First-principles data

Hf₄ZrSSe₉ in P3m1, neutral missing Se atom (v_Se) (site 3 of 9), periodic cell with 45 atoms
functional: r²SCAN+D3(BJ)
mean outward shift of the defect site's first shell of neighbours: 0.330 Å
largest shift of a host atom: 0.352 Å

Hf₂Pt₂InSb in Fdd2, neutral missing In atom (v_In), periodic cell with 24 atoms
functional: r2SCAN
mean outward shift of the defect site's first shell of neighbours: -0.013 Å
largest shift of a host atom: 0.086 Å

Sc₆Ag₅Bi in Immm, neutral missing Ag atom (v_Ag) (site 1 of 3), periodic cell with 24 atoms
functional: r2SCAN
mean outward shift of the defect site's first shell of neighbours: -0.028 Å
largest shift of a host atom: 0.065 Å

SnPt₃S₄Se₄ in P3m1, neutral missing Se atom (v_Se) (site 2 of 4), periodic cell with 36 atoms
functional: r²SCAN+D3(BJ)
mean outward shift of the defect site's first shell of neighbours: -0.044 Å
largest shift of a host atom: 0.113 Å

Te2Se in R3m, neutral Se-on-Te antisite (3-fold site), 48-atom cell
functional: r²SCAN+D3(BJ)
mean outward shift of the defect site's first shell of neighbours: -0.026 Å
largest shift of a host atom: 0.063 Å

CoNi3Cu4 in P4mm, neutral Cu-on-Co antisite, 32-atom cell
functional: r2SCAN
mean outward shift of the defect site's first shell of neighbours: 0.008 Å
largest shift of a host atom: 0.026 Å

NbMoNi₂Al₄ in P4̄m2, neutral Ni on the Al site (Ni_Al) (next to 4 Al, 4 Nb and 4 Ni), periodic cell with 32 atoms
functional: r2SCAN
mean outward shift of the defect site's first shell of neighbours: -0.042 Å
largest shift of a host atom: 0.065 Å

Sr₂Pd₄GeAs₃ in P4̄m2, neutral missing As atom (v_As) (4-fold site), periodic cell with 30 atoms
functional: r2SCAN
mean outward shift of the defect site's first shell of neighbours: -0.017 Å
largest shift of a host atom: 0.090 Å

W3Mo2GeSi9 in Fmm2, neutral Mo vacancy, 45-atom cell
functional: r2SCAN
mean outward shift of the defect site's first shell of neighbours: -0.039 Å
largest shift of a host atom: 0.144 Å

Ta₃Nb₂N₅ in P6̄m2, neutral Ta on the Nb site (Ta_Nb), periodic cell with 40 atoms
functional: r2SCAN
mean outward shift of the defect site's first shell of neighbours: -0.013 Å
largest shift of a host atom: 0.014 Å

Cu₇P in Fm3̄m, neutral missing Cu atom (v_Cu) (next to 10 Cu and 2 P), periodic cell with 32 atoms
functional: r2SCAN
mean outward shift of the defect site's first shell of neighbours: -0.040 Å
largest shift of a host atom: 0.142 Å

Mg3ZnO4 in C2/m, neutral Mg vacancy (site 3 of 3), 32-atom cell
functional: r2SCAN
mean outward shift of the defect site's first shell of neighbours: 0.151 Å
largest shift of a host atom: 0.224 Å

Ag₂GeTe₃ in Cm, neutral Te on the Ge site (Te_Ge), periodic cell with 30 atoms
functional: PBEsol
mean outward shift of the defect site's first shell of neighbours: 0.250 Å
largest shift of a host atom: 0.502 Å

Ta₄CoP in P4/mcc, neutral missing Co atom (v_Co), periodic cell with 24 atoms
functional: r2SCAN
mean outward shift of the defect site's first shell of neighbours: -0.028 Å
largest shift of a host atom: 0.068 Å

ScCu9Al2 in C2/m, neutral Cu-on-Al antisite, 36-atom cell
functional: r2SCAN
mean outward shift of the defect site's first shell of neighbours: -0.017 Å
largest shift of a host atom: 0.099 Å

TiNb₂WAl₁₂ in Cmm2, neutral missing Al atom (v_Al) (next to 8 Al, 3 Nb and 1 W), periodic cell with 48 atoms
functional: r2SCAN
mean outward shift of the defect site's first shell of neighbours: -0.024 Å
largest shift of a host atom: 0.082 Å

HfRh₆Al₅ in C2/m, neutral missing Al atom (v_Al) (site 2 of 3), periodic cell with 36 atoms
functional: r2SCAN
mean outward shift of the defect site's first shell of neighbours: -0.004 Å
largest shift of a host atom: 0.106 Å

ZrNbRu₂ in Fm3̄m, neutral Ru on the Nb site (Ru_Nb), periodic cell with 32 atoms
functional: r2SCAN
mean outward shift of the defect site's first shell of neighbours: 0.149 Å
largest shift of a host atom: 0.188 Å

Mg₂Pb₃S₄Se in C2/m, neutral missing Mg atom (v_Mg), periodic cell with 30 atoms
functional: r2SCAN
mean outward shift of the defect site's first shell of neighbours: 0.199 Å
largest shift of a host atom: 0.209 Å

Al7As4Sb3 in Imm2, neutral Al-on-As antisite (site 2 of 2), 28-atom cell
functional: r2SCAN
mean outward shift of the defect site's first shell of neighbours: 0.088 Å
largest shift of a host atom: 0.178 Å

Zr₄NiCu in I422, neutral Zr on the Ni site (Zr_Ni), periodic cell with 24 atoms
functional: r2SCAN
mean outward shift of the defect site's first shell of neighbours: 0.117 Å
largest shift of a host atom: 0.134 Å

La8Si5As in I-4, neutral La vacancy (site 2 of 2), 28-atom cell
functional: r2SCAN
mean outward shift of the defect site's first shell of neighbours: 0.006 Å
largest shift of a host atom: 0.435 Å

Ta₅W₂VC₈ in Cm, neutral missing C atom (Va_C) (next to 2 Ta, 2 V and 2 W), periodic cell with 48 atoms
functional: r2SCAN
mean outward shift of the defect site's first shell of neighbours: 0.090 Å
largest shift of a host atom: 0.164 Å

CsScCdCl₆ in P312, neutral Cd on the Cl site (Cd_Cl), periodic cell with 27 atoms
functional: HSE06
mean outward shift of the defect site's first shell of neighbours: 0.004 Å
largest shift of a host atom: 0.656 Å

TiNbCN in P4mm, neutral missing Ti atom (v_Ti) (next to 5 C and 1 N), periodic cell with 32 atoms
functional: r2SCAN
mean outward shift of the defect site's first shell of neighbours: 0.051 Å
largest shift of a host atom: 0.114 Å

YInSe₃ in R3̄, neutral missing Se atom (v_Se), periodic cell with 30 atoms
functional: r2SCAN
mean outward shift of the defect site's first shell of neighbours: -0.112 Å
largest shift of a host atom: 1.123 Å

FePt₃Ni₁₂ in I4/mmm, neutral missing Ni atom (v_Ni) (next to 8 Ni and 4 Pt), periodic cell with 32 atoms
functional: r2SCAN
mean outward shift of the defect site's first shell of neighbours: -0.015 Å
largest shift of a host atom: 0.049 Å

YSc2N3 in P21/m, neutral Y vacancy, 24-atom cell
functional: r2SCAN
mean outward shift of the defect site's first shell of neighbours: 0.125 Å
largest shift of a host atom: 0.147 Å

V3GaC2 in P63/mmc, neutral V vacancy (6-fold site), 48-atom cell
functional: r2SCAN
mean outward shift of the defect site's first shell of neighbours: 0.017 Å
largest shift of a host atom: 0.061 Å

SiGe in Imm2, neutral missing Si atom (v_Si) (site 5 of 5), periodic cell with 32 atoms
functional: r2SCAN
mean outward shift of the defect site's first shell of neighbours: -0.148 Å
largest shift of a host atom: 0.284 Å

Cs₃RbHg₂Sn₂ in Pm, neutral missing Rb atom (v_Rb), periodic cell with 32 atoms
functional: PBEsol
mean outward shift of the defect site's first shell of neighbours: -0.043 Å
largest shift of a host atom: 0.724 Å

Ca₃CoMnO₆ in R3̄c, neutral Co on the Mn site (Co_Mn), periodic cell with 44 atoms
functional: r2SCAN
mean outward shift of the defect site's first shell of neighbours: 0.013 Å
largest shift of a host atom: 0.054 Å